At the optB86b-vdW level, Ca4S4SeSr2Te (space group C2) (remark: doubtful: it includes the strain energy of another functional's geometry) shows a formation enthalpy of -2.18 eV atom⁻¹.